DFT results

Q: What does DFT-r2SCAN give for monoclinic YCuSi₂ [P2₁/m, #11]?
A: The real dielectric function ε_1(633 nm) is 0.23 and the Im(ε) at 633 nm is 25.

Q: What does DFT-r2SCAN give for hexagonal SmMgTl [P6̄2m, #189]?
A: The real dielectric function ε_1(633 nm) is 1.5 and the Im(ε) at 633 nm is 26.

Task: estimate the DFT-r2SCAN result for hexagonal Y₃NiHg₂In₃ [P6̄2m, #189].
Answer: real dielectric function ε_1(633 nm) -2.3 and Im(ε) at 633 nm 15

Q: What does DFT-r2SCAN give for orthorhombic La₃Ru₃Ga [Cmcm, #63]?
A: The real dielectric function ε_1(633 nm) is 1.8 and the Im(ε) at 633 nm is 27.

Task: estimate the DFT-r2SCAN result for monoclinic IrPd₃B₂ [C2/m, #12].
Answer: real dielectric function ε_1(633 nm) -0.96 and Im(ε) at 633 nm 19

Task: estimate the r2SCAN+rVV10 result for rhombohedral Ca₂IrGa [R3m, #160].
Answer: real dielectric function ε_1(633 nm) 0.55 and Im(ε) at 633 nm 12

Task: estimate the DFT-r2SCAN result for trigonal Ti₆CN [P3̄1c, #163].
Answer: real dielectric function ε_1(633 nm) -0.98 and Im(ε) at 633 nm 22

Task: estimate the DFT-r2SCAN result for Ti2MnCu [P4/mmm].
Answer: real dielectric function ε_1(633 nm) 8.6 and Im(ε) at 633 nm 22

Task: estimate the DFT-r2SCAN result for rhombohedral Ti₂Pd₃Cu₃ [R32, #155].
Answer: real dielectric function ε_1(633 nm) 0.90 and Im(ε) at 633 nm 26

Q: What does DFT-r2SCAN give for SrCu4Si2 [Cmmm]?
A: The real dielectric function ε_1(633 nm) is -4.5 and the Im(ε) at 633 nm is 10.

Task: estimate the DFT-r2SCAN result for monoclinic Zr₂RhGe₂ [C2/m, #12].
Answer: real dielectric function ε_1(633 nm) 5.4 and Im(ε) at 633 nm 23

Task: estimate the DFT-r2SCAN result for rhombohedral YSc₄Al₂ [R3̄m, #166].
Answer: real dielectric function ε_1(633 nm) 4.4 and Im(ε) at 633 nm 21

Q: What does DFT-r2SCAN give for Mg2Pd3Au3 [Pmmm]?
A: The real dielectric function ε_1(633 nm) is -10 and the Im(ε) at 633 nm is 21.

Q: What does r2SCAN+rVV10 give for monoclinic Y₄AgTeSe₂ [P2/m, #10]?
A: The real dielectric function ε_1(633 nm) is -1.7 and the Im(ε) at 633 nm is 9.4.

Task: estimate the DFT-r2SCAN result for monoclinic NbVWMo₃ [P2₁/m, #11].
Answer: real dielectric function ε_1(633 nm) -2.0 and Im(ε) at 633 nm 28

Q: What does DFT-r2SCAN give for tetragonal NiRuGe₄ [I4/mcm, #140]?
A: The real dielectric function ε_1(633 nm) is 4.3 and the Im(ε) at 633 nm is 15.

Q: What does DFT-r2SCAN give for rhombohedral Sr₂CaPd₂Pt₇ [R3̄m, #166]?
A: The real dielectric function ε_1(633 nm) is -10 and the Im(ε) at 633 nm is 22.

Task: estimate the r2SCAN+rVV10 result for monoclinic La₄CTe₂S [P2/m, #10].
Answer: real dielectric function ε_1(633 nm) 3.0 and Im(ε) at 633 nm 4.2

Q: What does r2SCAN+rVV10 give for Sn5GeSb4 [I4/mmm]?
A: The real dielectric function ε_1(633 nm) is -37 and the Im(ε) at 633 nm is 23.

Task: estimate the r2SCAN+rVV10 result for RbScAu2Sb2 [P-3m1].
Answer: real dielectric function ε_1(633 nm) 15 and Im(ε) at 633 nm 18

Task: estimate the DFT-r2SCAN result for orthorhombic Th₄Sb₃N₄ [Amm2, #38].
Answer: real dielectric function ε_1(633 nm) 15 and Im(ε) at 633 nm 9.7

Task: estimate the DFT-r2SCAN result for trigonal Zr₈Ga₄CN₃ [P3̄m1, #164].
Answer: real dielectric function ε_1(633 nm) 4.4 and Im(ε) at 633 nm 21

Task: estimate the DFT-r2SCAN result for tetragonal CeIr₂Ge₂ [P4/nmm, #129].
Answer: real dielectric function ε_1(633 nm) 3.7 and Im(ε) at 633 nm 20

Task: estimate the DFT-r2SCAN result for hexagonal Y₄SnC₂S [P6̄m2, #187].
Answer: real dielectric function ε_1(633 nm) 3.1 and Im(ε) at 633 nm 9.4

Q: What does DFT-r2SCAN give for orthorhombic Pd₃Cu₂Si [Cmmm, #65]?
A: The real dielectric function ε_1(633 nm) is -6.5 and the Im(ε) at 633 nm is 16.

Q: What does DFT-r2SCAN give for Hf4Ni2S [C2/m]?
A: The real dielectric function ε_1(633 nm) is -1.2 and the Im(ε) at 633 nm is 19.

Task: estimate the DFT-r2SCAN result for rhombohedral Ti₄NbN₂ [R3̄m, #166].
Answer: real dielectric function ε_1(633 nm) 0.49 and Im(ε) at 633 nm 19

Task: estimate the DFT-r2SCAN result for tetragonal Sr₂Pt₄InGa₃ [P4̄m2, #115].
Answer: real dielectric function ε_1(633 nm) -9.0 and Im(ε) at 633 nm 13

Task: estimate the DFT-r2SCAN result for orthorhombic Mg₈Au₂Ga [Immm, #71].
Answer: real dielectric function ε_1(633 nm) -12 and Im(ε) at 633 nm 30

Task: estimate the DFT-r2SCAN result for Nb2V2GeSi [P4mm].
Answer: real dielectric function ε_1(633 nm) 5.4 and Im(ε) at 633 nm 26

Task: estimate the DFT-r2SCAN result for orthorhombic YMgNi [Pmma, #51].
Answer: real dielectric function ε_1(633 nm) -5.3 and Im(ε) at 633 nm 16

Task: estimate the DFT-r2SCAN result for tetragonal CoIr₅Ga₄ [P4/mmm, #123].
Answer: real dielectric function ε_1(633 nm) 3.6 and Im(ε) at 633 nm 21